Simulation summary

| Formula | Space group | Functional | E_form [eV per atom] |
|---|---|---|---|
| CuCrZrS4 | P2 | r2SCAN | -1.17 |